CdAsP (space group I212121); HSE06 with spin–orbit coupling; 600 K intrinsic carrier concentration 5.1e+14 cm^-3; 900 K intrinsic carrier concentration 4.3e+16 cm^-3
Ag2CdSiO4 (space group I-4); HSE06 with spin–orbit coupling; 600 K intrinsic carrier concentration 2.5e+14 cm^-3; 900 K intrinsic carrier concentration 2.8e+16 cm^-3
Bi2YO4Br (space group P4/mmm); r²SCAN with spin–orbit coupling; 900 K intrinsic carrier concentration 3.9e+15 cm^-3
PdBaF4 (space group I4/mcm); r²SCAN with spin–orbit coupling (remark: The undoped crystal's own electrons and holes change the coefficient by 10 μV/K or more up to 10¹⁸ per cm³ at 900 K, and the second set's often at heavier doping and lower temperature too. Those values hang on the gap, and on giving electrons and holes the same relaxation time. r2SCAN usually makes a gap too narrow. HSE06 gives these bands a gap of 3.75 eV; The holes are so heavy that they may hop rather than move in bands, which the calculation assumes); 900 K intrinsic carrier concentration 2.2e+16 cm^-3